Simulation summary

According to transition-state theory on ωB97M-V//r2SCAN+rVV10, the reaction [C8H11O2Si]* + Ru(tmm)(CO)3 → [C8H11O2Si]Ru(tmm)(CO)2* + CO (Ru(tmm)(CO)3 = tricarbonyl(trimethylenemethane)ruthenium) at a full inhibitor layer of trimethoxy(phenyl)silane (bound by SiPh(OMe)3 + H* → SiC8H11O2* + CH4O; 2.1 per nm²) on amorphous SiO₂ with 4.1 OH/nm² (1.45 nm² cell, gas at 10 Pa) (remark: not checked against measurements; an unconfirmed saddle; one patch of a glass that a learned potential made; the slab has a lower form; with estimated vibrations) has an Arrhenius E_a of the reaction from the adsorbed state at 250 °C of 1.61 eV, a log10 of the surface reaction rate constant relative to the adsorbed state, k in s⁻¹, T = 250 °C of -3.6, a log10 of the reverse rate constant in s⁻¹ at 250 °C of 9.4 and a log10 of the reaction probability at 250 °C of -15.2. According to transition-state theory on rev-vdW-DF2//r2SCAN+rVV10, the reaction N-H* + MoCl5 → N-MoCl4* + HCl at a full inhibitor layer of trichloro(propyl)silane (bound by Si(nPr)Cl3 + H* → SiC3H7Cl2* + HCl; 2.6 per nm²) on amorphous Si₃N₄ with 4.3 NH₂ and 4.3 NH per 100 Å² of surface (1.16 nm² cell, gas at 10 Pa) (remark: not checked against measurements; from a constrained structure, not a true saddle; its edge-sharing tetrahedra may be unusually reactive; one patch of a glass that a learned potential made; the slab has a lower form; with estimated vibrations) has an Arrhenius E_a of the reaction from the adsorbed state at 400 °C of 1.86 eV, a log10 of the surface reaction rate constant relative to the adsorbed state, k in s⁻¹, T = 400 °C of -3.2, a log10 of the reverse rate constant in s⁻¹ at 400 °C of 12.1 and a log10 of the reaction probability at 400 °C of -15.9. At the transition-state theory on r2SCAN+rVV10 level, the reaction OctSH → C8H17S* + H* (by S-H scission, on the surface's metal atoms; OctSH = 1-octanethiol) on clean (100) surface of TiN (1.78 nm² cell, gas at 10 Pa) (remark: this method missed its lab check on sticking probabilities; a structure isn't fully relaxed; crowded by its periodic images) shows an Arrhenius E_a of the reaction from the adsorbed state at 250 °C of 0.53 eV, a lg(A/s⁻¹) for the forward reaction of the adsorbed reactant, T = 250 °C of 13.2, a log10 of the surface reaction rate constant relative to the adsorbed state, k in s⁻¹, T = 250 °C of 8.1, a log10 of the reverse rate constant in s⁻¹ at 250 °C of 3.5 and a log10 of the reaction probability at 250 °C of 0.0. At the transition-state theory on optB88-vdW//r2SCAN+rVV10 level, the reaction [C4H10N]* + HfCp(NMe2)3 → NMe2* + [C4H10N]Hf(C5H5)(NMe2)2 (HfCp(NMe2)3 = (cyclopentadienyl)tris(dimethylamido)hafnium) at a full inhibitor layer of butylamine (bound by BuNH2 + OH* → C4H10N* + H2O; 4.2 per nm²), less one molecule per cell, on amorphous HfO₂ with 6.7 OH/nm² (1.19 nm² cell, gas at 10 Pa) (remark: not checked against measurements; from a constrained structure, not a true saddle; one patch of a glass that a learned potential made; the constraint may raise the top; with estimated vibrations) shows an Arrhenius E_a of the reaction from the adsorbed state at 250 °C of 1.31 eV, a log10 of the surface reaction rate constant relative to the adsorbed state, k in s⁻¹, T = 250 °C of -4.5 and a log10 of the reaction probability at 250 °C of -14.3.